{"compound": "substitutional Zn on an In site with added H near the amorphous HfO2/amorphous In2O3 interface", "system": "distance from interface 1 into the amorphous In2O3: 3.1 Å", "method": "HSE06 hybrid DFT", "remark": "one site in one model; its depth differs with its charge; not checked against measurements", "E_bind (> 0 if bound) relative to interstitial H 4.9 Å into amorphous In2O3, EF at CBM (a-In2O3) [eV]": 0.59}